Calculated properties

[DFT (PBEsol)] tungsten hemiboride [I4/mcm, tetragonal], Re_{W} center, substitution level 1/16: electronic density of states near the Fermi level (within about 0.4 eV) = 0.552 states/eV per atom